Simulation summary

- one Ni atom on free-standing monolayer 1H-MoS2 with one S vacancy in the upper face, at 6% biaxial tension, where it lands from below: r2SCAN+rVV10 (remark: this method missed its lab check) height above the sheet's mid-plane -1.53 Å
- bulk HfF4 (space group C2/c), etch reaction HfF4(s) + 2 H2(g) → HfH2F2(g) + 2 HF(g): RPBE//r2SCAN+rVV10 (remark: only r2SCAN+rVV10 has a lab check's verdict) overall reaction energy per atom removed 4.65 eV